## intermetallic CoNiPd [I4mm]
r²SCAN results
average partial charge on cobalt by Bader partitioning: 0.30 e
average partial charge on nickel by Bader partitioning: 0.01 e
average partial charge on palladium by Bader partitioning: -0.30 e

## barium strontium sulfide Ba3SrS4 [P4/mmm]
r2SCAN+rVV10 shifted to the HSE06 gap results
long-wavelength limit of the optical refractive index n∞: 2.10
ion-clamped dielectric constant: 4.39
refractive index at a wavelength of 589 nm: 2.19
zero-frequency electronic birefringence Δn(0): 0.000
589 nm birefringence: 0.000
νd: 15

## Li3V2H2P4O16 [P1]
r2SCAN+U results
valence band effective density of states Nv at 300 K: 5.2e+20 cm⁻³
energy separation to the next valence band of the same spin: 0.03 eV
energy offset to the valence-band maximum of the other spin channel: 1.67 eV

## VK2Br2Cl4 [I4/m]
r2SCAN+U+rVV10 results
Vzz at the Cl nucleus: 10.6 ×10²¹ V/m²
asymmetry parameter η of the Cl EFG tensor: 0.02
unsigned quadrupole coupling constant (QCC) of Cl: 20.9 MHz
frequency of the uppermost Cl NQR line: 10.4 MHz

## Li3Pd4Ge [I4/mmm]
r²SCAN results
imaginary dielectric function ε2 (interband only) at 3 eV: 9.0
imaginary dielectric function ε2 (interband only) at 5 eV: 4.4

## SnN2H6F4 [P2_1/c]
r2SCAN+rVV10 results
elastic stiffness C11: 48.5 GPa
elastic stiffness C12: 11.7 GPa
elastic stiffness C13: 30.9 GPa
elastic stiffness C22: 33.7 GPa
elastic stiffness C23: 18.2 GPa
elastic stiffness C33: 84.0 GPa

## intermetallic SrCa6Mg [Amm2]
r²SCAN results
Ca–Mg nearest-neighbor distance: 3.80 Å
shortest Ca–Ca distance: 3.82 Å
Sr–Ca nearest-neighbor distance: 3.83 Å

## MnFe [P4/nmm]
r²SCAN results
resistivity × MFP, worst axis: 19.8 ×10⁻¹⁶ Ω m²

## yttrium platinum telluride Y3PtTe [P2_1/m]
r2SCAN+rVV10 results
imaginary dielectric function ε2 (interband only) at 0.5 eV: 36
imaginary dielectric function ε2 (interband only) at 0.75 eV: 33
imaginary dielectric function ε2 (interband only) at 1 eV: 29
imaginary dielectric function ε2 (interband only) at 1.25 eV: 24
imaginary dielectric function ε2 (interband only) at 1.5 eV: 22
imaginary dielectric function ε2 (interband only) at 2 eV: 12

## intermetallic Pd8Al2Sn [Immm]
r²SCAN results
Fermi-level density of states: 0.31 per eV per atom

## intermetallic NiCu3Zn2 [C2/m]
r²SCAN results
Fermi-level density of states: 0.28 per eV per atom

## AuY8Sb3Te4 [R-3m]
r2SCAN+rVV10 results
ħω_p: 2.25 eV
root mean square (RMS) electron velocity on the Fermi surface: 3.68 ×10⁵ m/s
ρ0λ product: 41.8 ×10⁻¹⁶ Ω m²
lowest plasma frequency ωp: 2.23 eV
maximum plasma energy ħω_p: 2.30 eV
resistivity × MFP along the best axis: 41.6 ×10⁻¹⁶ Ω m²

## CdHF [Fmmm]
r2SCAN+rVV10 shifted to the HSE06 gap results
calculated absorption onset relative to the band gap: 0.00 eV
threshold energy for direct absorption of 10 per micrometer: 2.94 eV
direct absorption coefficient at 589 nm: 5.4 per μm
ideal solar cell efficiency for a 0.5 μm thick absorber with direct absorption only: 30.8 %

## lanthanum nickel oxide La3Ni2O7 [I4/mmm]
r2SCAN+U results
magnetization M: 0.25 μB per atom

## intermetallic MgMoSn4 [I4/mcm]
r²SCAN results
unscreened Drude plasma energy: 3.10 eV
lowest principal unscreened plasma frequency: 2.63 eV
energy of the lowest-lying plasmon: 15.25 eV
total solar absorptance of an opaque surface: 48 %
luminous transmittance of a 10 nm thick film: 19 %
hyperbolic spectral bandwidth Δ(ħω): 0.00 eV

## scandium gallium phosphide Sc6GaP2 [Immm]
r²SCAN results
formation energy from the elements: -0.91 eV/atom

## rubidium manganese chromium fluoride RbMnCrF6 [P312]
HSE results
calculated electronic band gap: 5.04 eV

## barium strontium nickel oxide BaSrNi2O6 [P-6m2]
HSE results
calculated Eg^dir: 3.21 eV
calculated band gap with SOC: 3.07 eV

## platinum copper germanide Pt2Cu2Ge [R-3m]
r²SCAN results
N(EF) including spin-orbit coupling: 0.20 per eV per atom

## Na2Ag3Cl8 [C2/m]
r2SCAN+rVV10 results
Vzz at the Na nucleus: -0.42 ×10²¹ V/m²
asymmetry parameter η of the Na EFG tensor: 0.08
unsigned quadrupole coupling constant (QCC) of Na: 1.05 MHz
frequency of the uppermost Na NQR line: 0.526 MHz

## In3ZrF7 [P1]
r2SCAN+rVV10 shifted to the HSE06 gap results
long-wavelength limit of the optical refractive index n∞: 2.05
ion-clamped dielectric constant: 4.19
refractive index at a wavelength of 589 nm: 2.19
zero-frequency electronic birefringence Δn(0): 0.159
589 nm birefringence: 0.235
νd: 8.8

## Y4N2Te2Se [C2/m]
r²SCAN results
average partial charge on yttrium by Bader partitioning: 1.94 e
average partial charge on nitrogen by Bader partitioning: -1.82 e
average partial charge on tellurium by Bader partitioning: -1.35 e
average partial charge on selenium by Bader partitioning: -1.41 e

## Y6Pb8OF32 [R-3]
r2SCAN shifted to the HSE06 gap + SOC results
long-wavelength limit of the optical refractive index n∞: 1.76
ion-clamped dielectric constant: 3.11
refractive index at a wavelength of 589 nm: 1.79
zero-frequency electronic birefringence Δn(0): 0.006
589 nm birefringence: 0.007
νd: 34

## barium tin vanadium oxide Ba3Sn2VO9 [C2/m]
r2SCAN+U results
n(Ba 5p) per atom summed over filled states: 5.9
mean energy of the filled barium 5p states measured from the valence band edge: -11.24 eV
n(Sn 5s) per atom summed over filled states: 0.6
mean energy of the filled tin 5s states measured from the valence band edge: -7.72 eV
n(Sn 5p) per atom summed over filled states: 0.9
mean energy of the filled tin 5p states measured from the valence band edge: -5.04 eV

## intermetallic SrPtGa [P6_3/mmc]
r²SCAN results
Fermi-level density of states: 0.57 per eV per atom

## silver bismuth ruthenium oxide AgBi2RuO6 [R3]
r²SCAN results
bulk modulus B0: 85 GPa

## titanium nickel arsenide TiNiAs2 [Pnma]
r²SCAN results
n(As 4p) per atom summed over filled states: 3.7
occupied As 4p band center relative to the Fermi level: -3.89 eV

## sodium actinium bismuth sulfide Na3Ac2BiS6 [C2/m]
r2SCAN+rVV10 results
effective mass of holes in a direction inclined at 13° to [101]: 1.2 mₑ
hole eff. mass (b direction): 1.9 mₑ
effective mass of holes in a direction inclined at 16° to [10−1]: 2.1 mₑ

## C8H10Br2MnN4O2 [C2/c]
r2SCAN+rVV10 results
∂Eg/∂p: -51.0 meV/GPa
calculated volume deformation potential of the band gap aV: 0.88 eV
calculated V(∂Eg^dir/∂V): 0.88 eV
d ln μ/d ln V of the magnetic moment μ: 0.03
bulk modulus B: 17.3 GPa

## Ru2CaGeSi [I4mm]
r²SCAN results
remark: metallic, and in good metals electrons carry most of the heat
κe (Wiedemann–Franz, 300 K): 32 W/mK
B/G: 1.83
compressional wave velocity: 5.60 km s⁻¹
transverse elastic wave velocity vt: 3.15 km s⁻¹
average acoustic velocity: 3.51 km s⁻¹
TD: 403 K
minimum lattice contribution to the thermal conductivity: 0.99 W/mK

## Y4ZnN3 [P63/mmc]
HSE results
maximum absolute site-projected moment within Zn spheres: 0.12 μ_B

## LaWO4Cl [Pnma]
r²SCAN results
hole effective mass along the c axis: 1.9 mₑ
hole eff. mass (b direction): 1.9 mₑ
effective mass of holes in the a direction: 6.1 mₑ